Simulation summary

Calculations on Zn₂MgO₃ [Cm] (+2.4% (100) biaxial strain, out-of-plane dimension fixed) with DFT-PBEsol yield a ⟨dNN⟩ of 2.001 Å, a shortest bond length from Zn to its first coordination sphere of 1.995 Å and a maximum first-shell Zn–neighbour separation r_max of 2.018 Å. With DFT-PBE, we obtain for a 2D sheet of InTe a ⟨dNN⟩ of 2.851 Å, a vertical distance between the top and bottom atoms of 5.600 Å, a lattice parameter along the a axis of 4.375 Å and an average distance from the Te site to its 3 nearest neighbors of 2.883 Å. Calculations on a 2D sheet of BN (biaxial strain ε∥ = +3%) with DFT-PBE yield a ⟨dNN⟩ of 1.493 Å, a vertical distance between the top and bottom atoms of 0.000 Å, a shortest bond length from N to its first coordination sphere of 1.493 Å and a maximum first-shell N–neighbour separation r_max of 1.493 Å. With DFT (LDA), we obtain for a sheet of MoS2 (+1.5% biaxial strain in its plane) a ⟨dNN⟩ of 2.386 Å, a vertical distance between the top and bottom atoms of 3.071 Å, a shortest bond length from Mo to its first coordination sphere of 2.386 Å and a maximum first-shell Mo–neighbour separation r_max of 2.386 Å. With DFT-PBEsol, we obtain for Al₂ScN₃ [Immm] (lattice fixed to that of GaAl₂N₃) a ⟨dNN⟩ of 2.000 Å and an average distance from the Sc site to its 6 nearest neighbors of 2.107 Å. With DFT (r2SCAN), we obtain for Ta3CB2 [Amm2] (on the lattice of Ta3CN2) a ⟨dNN⟩ of 1.926 Å and an average distance from the B site to its 5 nearest neighbors of 2.109 Å. With DFT-PBEsol, we obtain for LiPdSn2 [Fm-3m] (on the lattice of LiPdGa2) a ⟨dNN⟩ of 2.639 Å and an average distance from the Sn site to its 8 nearest neighbors of 2.639 Å. Calculations on a 2D sheet of PtTi₂S₃Se₃ with DFT-PBE yield a ⟨dNN⟩ of 2.461 Å, a vertical distance between the top and bottom atoms of 3.329 Å, a lattice parameter along the a axis of 3.558 Å, a unit-cell edge length b of 17.77 Å and an average distance from the Ti site to its 6 nearest neighbors of 2.513 Å. Calculations on Al₇As₃PSb₃ [P1] (lattice fixed to that of Ga₇As₃PSb₃) with DFT-PBE yield a ⟨dNN⟩ of 2.500 Å and an average distance from the Al site to its 4 nearest neighbors of 2.562 Å. With DFT-PBEsol, we obtain for Y2TaNbO8 [C2] (+1.5% uniaxial strain along [001], other dimensions held) a ⟨dNN⟩ of 1.961 Å, a shortest bond length from O to its first coordination sphere of 1.853 Å and a maximum first-shell O–neighbour separation r_max of 1.942 Å. Calculations on Ni₃CoGe₂Si₂ [Pm] (+4.5% (001) biaxial strain, out-of-plane dimension fixed) with DFT-PBEsol yield a ⟨dNN⟩ of 2.338 Å, a shortest bond length from Co to its first coordination sphere of 2.271 Å and a maximum first-shell Co–neighbour separation r_max of 2.997 Å. With DFT-PBEsol, we obtain for a 2D sheet of SnS a ⟨dNN⟩ of 2.553 Å, a vertical distance between the top and bottom atoms of 2.811 Å, a lattice parameter along the a axis of 4.059 Å and an average distance from the Sn site to its 5 nearest neighbors of 2.816 Å. Calculations on HfAl₂CaO₆ [P4/mmm] (lattice fixed to that of SrAl₂HfO₆) with DFT (r2SCAN) yield a ⟨dNN⟩ of 1.978 Å and an average distance from the Ca site to its 12 nearest neighbors of 2.709 Å. Calculations on Sn₃Cu₂AuNi₆ [P3̄m1] (+2% (0001) biaxial strain, out-of-plane dimension fixed) with DFT-PBEsol yield a ⟨dNN⟩ of 2.551 Å, a shortest bond length from Sn to its first coordination sphere of 2.535 Å and a maximum first-shell Sn–neighbour separation r_max of 3.058 Å. With DFT-PBE, we obtain for a 2D sheet of NiO (biaxial strain ε∥ = +2%) a ⟨dNN⟩ of 1.953 Å, a vertical distance between the top and bottom atoms of 0.000 Å, a shortest bond length from O to its first coordination sphere of 1.953 Å and a maximum first-shell O–neighbour separation r_max of 1.953 Å. With DFT-PBE, we obtain for ordered In₀.₅Al₀.₅P [P4̄m2] (+1.6% (001) biaxial strain, out-of-plane dimension fixed) a ⟨dNN⟩ of 2.469 Å, a shortest bond length from P to its first coordination sphere of 2.432 Å and a maximum first-shell P–neighbour separation r_max of 2.579 Å. With DFT-PBEsol, we obtain for a 2D sheet of MgI₂ (ΔL/L0 = +1.6% along the in-plane direction orthogonal to a shortest lattice vector, other dimensions clamped) a ⟨dNN⟩ of 2.911 Å, a vertical distance between the top and bottom atoms of 3.313 Å, a shortest bond length from I to its first coordination sphere of 2.911 Å and a maximum first-shell I–neighbour separation r_max of 2.931 Å. With DFT-PBE, we obtain for VWTa₄C₆ [P3m1] (lattice fixed to that of Ta₄WZrC₆) a ⟨dNN⟩ of 2.234 Å and an average distance from the V site to its 6 nearest neighbors of 2.203 Å. Calculations on BaSnNb2O6 [P4/mmm] (-3% biaxial strain in the (001) plane, other dimensions held) with DFT-PBEsol yield a ⟨dNN⟩ of 2.141 Å, a shortest bond length from Sn to its first coordination sphere of 2.781 Å and a maximum first-shell Sn–neighbour separation r_max of 2.803 Å. With DFT-PBEsol, we obtain for Fe₂O₃ [R3̄c] (+1.5% (101̄0) biaxial strain, out-of-plane dimension fixed) a ⟨dNN⟩ of 1.888 Å, a shortest bond length from O to its first coordination sphere of 1.884 Å and a maximum first-shell O–neighbour separation r_max of 1.962 Å. With DFT-PBEsol, we obtain for a sheet of GaS (-1.5% biaxial strain in its plane) a ⟨dNN⟩ of 2.319 Å, a vertical distance between the top and bottom atoms of 4.664 Å, a shortest bond length from Ga to its first coordination sphere of 2.319 Å and a maximum first-shell Ga–neighbour separation r_max of 2.436 Å. Calculations on HfNbO4 [P21] (on the lattice of HfTiO4) with DFT-PBEsol yield a ⟨dNN⟩ of 2.021 Å and an average distance from the Nb site to its 7 nearest neighbors of 2.066 Å. Calculations on ordered Mg₀.₂₅Zn₀.₇₅O [Pmm2] (-3% (001) biaxial strain, out-of-plane dimension fixed) with DFT-PBEsol yield a ⟨dNN⟩ of 1.930 Å, a shortest bond length from O to its first coordination sphere of 1.918 Å and a maximum first-shell O–neighbour separation r_max of 1.943 Å. Calculations on a 2D sheet of NbSSe (-0.75% in-plane uniaxial strain perpendicular to the shortest lattice vector) with DFT-PBE yield a ⟨dNN⟩ of 2.520 Å, a vertical distance between the top and bottom atoms of 3.237 Å, a shortest bond length from Nb to its first coordination sphere of 2.472 Å, a maximum first-shell Nb–neighbour separation r_max of 2.624 Å and an in-plane transverse strain of 0.281 %.